1. Ir(c-C(CH2)CHCHCHCH)* → Ir* + c-C(CH2)CHCHCHCH* on Ir(100): rev-vdW-DF2 (remark: this method puts whole depositions too far uphill; an adsorbate's ring lies on the surface, and has nearly left its metal) ΔE of reaction with adsorbates at infinite separation 0.02 eV
2. amorphous oxide of Ga and Zn in the atomic ratio 2:1, Ga atom (bonded to 4 O; 3.74 Å from the defect) at an O vacancy with one H 2.3 Å away (charge -1; as H on metal; the missing O was bonded to 2 Ga and 1 Zn; the metals nearest to the vacant site are Zn at 1.2 Å, Ga at 1.7 Å, Ga at 2.5 Å, Ga at 3.0 Å and Ga at 3.1 Å): LAK on r2SCAN geometries (remark: such values missed their lab check; a learned potential made the glass; metals trap two of the electrons) C_Q (e²qQ/h) of ⁷¹Ga -6.7 MHz
3. bare In0.5Ga0.5As (110) substrate, surface Ga atom (bonded to 3 As, and to O of the adsorbate; 0.6 Å below the adsorbate-free surface's top heavy atom) beside intact adsorbed MoO2Cl2, 0.69 nm⁻² coverage: r2SCAN on r2SCAN+rVV10 geometries (remark: the alloy is an ordered stand-in) net Bader charge of the gallium atom in the ground state 0.86 e, final-state Bader charge of Ga, including the core-hole charge 0.84 e
4. C diffusion along the coincidence-site-lattice interface between Mo(110) and Ru(0001), commensurate 15:16 supercell, rotated 24.7°, with Ru strained 3%/0.9%: r²SCAN (remark: this method missed its lab check; an idealized interface) activation energy Q for diffusion parallel to [-111], incl. any defect formation 1.64 eV, activation energy Q for diffusion parallel to [1-12], incl. any defect formation 1.64 eV, minimum activation energy over directions, referenced to bulk diffusion 0.32 eV, activation enthalpy of s·δ·D_gb relative to volume diffusion, lowest-energy direction -0.92 eV
5. zinc-blende GaAs (space group F-43m), Pt on Ga's site, charge +1, spin 1, about Cs symmetry, nucleus: As with 4 Ga at 2.45 to 2.46 Å, 6.2 Å from the atom with the most spin, mean of 2 alike, the lower in isotropic coupling's size of 2 such: HSE06 (remark: the ground state is unsure; sensitive to the k-mesh) ⁷⁵As NQCC 11.2 MHz, quadrupole asymmetry parameter 0.78, local spin population from Voronoi analysis 0.036 electrons, spin-up minus spin-down s occupation in the atom's PAW sphere 0.001 electrons, local p-channel spin population (PAW-sphere projection) 0.021 electrons
6. hydroxylated (0001)-oriented α-Al2O3 slab with 5.1 singly coordinated and 5.1 bridging OH groups per nm², surface Al atom (bonded to 4 O, and to O of the adsorbate; 1.6 Å below the adsorbate-free surface's top heavy atom) beside intact adsorbed EtOH, 0.73 nm⁻² coverage: r2SCAN ΔSCF on r2SCAN+rVV10 geometries (remark: its calibration, in a metal, may not carry over; a bond of the surface opens) BE(Al 2p3/2) relative to E_vac of the surface prior to adsorption (single-line experimental calibration) 80.55 eV
7. α-cristobalite SiO2(101) with 4.9 Q³ silanols/nm², C atom (in C4H10BO2; bonded to 3 H and C; one of 2 alike) of the adsorbed product of the step O-H* + B(OEt)3 → O-B(OEt)2* + EtOH, 0.61 nm⁻² coverage: r2SCAN+rVV10 (remark: the product may have lower forms) internuclear distance of the carbon-hydrogen bond 1.09 angstrom, C–C bond length 1.51 angstrom, height z (z = 0 at the top heavy atom of the adsorbate-free surface) 1.7 angstrom
8. amorphous oxide of In and Ga in the atomic ratio 1:1, O atom (bonded to 3 Ga; 3.60 Å from the defect) at an O vacancy (charge +2; the missing O was bonded to 2 In and 2 Ga; nearest metals Ga at 2.0 Å, Ga at 2.1 Å, In at 2.4 Å, In at 2.5 Å and Ga at 3.2 Å): HSE06 on r2SCAN geometries (remark: such values missed their lab check; a learned potential made the glass) ¹⁷O NMR quadrupolar coupling parameter C_Q 6.20 MHz
9. In2O3 in the amorphous state, In atom (bonded to 5 O and 1 H; to 6 O without the defect; 2.20 Å from the defect) at interstitial H (charge -1; as H on metal; nearest metals In at 2.1 Å, In at 2.2 Å, In at 2.4 Å, In at 2.5 Å and In at 3.2 Å): r²SCAN (remark: such values missed their lab check, which had only other elements; a learned potential made the glass; usually not the lowest form at this charge; includes a lasting rearrangement of the glass) nuclear quadrupole interaction constant C_Q(¹¹⁵In) -195 MHz, η (EFG) 0.10
10. gaseous CH2CHO, name: vinoxy radical: binary-encounter-Bethe (BEB) theory on G0W0 levels//ωB97X-D3(BJ) (remark: not checked against measurements) 12 eV total electron ionisation (EI) cross-section 0.183 Å², 15 eV total electron ionisation (EI) cross-section 0.614 Å², 20 eV total electron ionisation (EI) cross-section 1.80 Å², 30 eV total electron ionisation (EI) cross-section 3.84 Å², 50 eV total electron ionisation (EI) cross-section 5.74 Å², 70 eV total electron ionisation (EI) cross-section 6.29 Å²
11. monoclinic hafnium dioxide (space group #14), (Si_Hf + Zr_Hf) complex, spin-1/2 center with charge +1 and roughly C1 symmetry: HSE06 N↑ − N↓ summed over all Hf atoms -0.02 electrons, N↑ − N↓ summed over all O atoms 1.03 electrons, N↑ − N↓ summed over all Si atoms -0.01 electrons, N↑ − N↓ summed over all Zr atoms 0.00 electrons
12. gas-phase abstraction Co(EtCp)2 + H → Co(cyclo[C(CH2CH2)CHCHCHCH])(EtCp) + H2: transition-state theory with Eckart tunneling on ωB97M-V//ωB97X-D3(BJ) (remark: not checked against measurements) log10 of the ratio of reaction rate to collision rate at 100 °C in the high-pressure limit -7.4, log10 of the ratio of reaction rate to collision rate at 200 °C in the high-pressure limit -6.4, log10 of the ratio of reaction rate to collision rate at 300 °C in the high-pressure limit -5.6, log10 of the ratio of reaction rate to collision rate at 400 °C in the high-pressure limit -5.1
13. wurtzite AlN (0001) slab model (space group P63mc, 7 cation layers, no substrate), 2×2 cell of 33 Å², terminated by 3 OH⁻ (positive face) and 3 H⁺ (negative face), with 1 Al replaced by La in the surface cation layer at the negative face: r2SCAN+rVV10 (remark: not checked against measurements; includes a lasting rearrangement of the host) solution energy (taking up rock-salt LaN and giving off wurtzite AlN) 1.572 eV per La
14. Ruddlesden-Popper Ba5Zr4O13, stress-free, space group Ccce, the ideal Ruddlesden-Popper cell's axes a ≤ b, single domain at 0 K and fixed strain: r2SCAN+rVV10 with PBEsol's Born charges and ε∞ (remark: not checked against measurements; its symmetry isn't settled) secant permittivity along b between ±1 MV/cm 45.6, induced polarization ΔP along b at E = 1 MV/cm 3.95 μC cm⁻², ESD at 1 MV/cm along b 1.95 J/cm³
15. TaAl3 (space group I4/mmm), D022 structure, in shear on (110) along [1-11], other stresses relaxed: r²SCAN (remark: this method missed its lab check; in r2SCAN an instability sets in before the peak) ideal shear strength τ_max (first peak of true stress vs. strain) 15.5 GPa, theoretical strength as a fraction of the shear modulus (τ_th/μ) 0.147
16. polar orthorhombic (Pca21) Hf0.75Zr0.25O2 with Y on 12.5% of the cation sites and compensating vacancies on 3.12% of the O sites, stress-free, one quasi-random Hf21Zr7Y4O62 cell: r2SCAN+rVV10 Born effective charge Z* of Y (average) 3.95 e, Born effective charge Z* of Hf (average) 5.14 e, Born effective charge Z* of Zr (average) 5.27 e, Born effective charge Z* of O (average) -2.59 e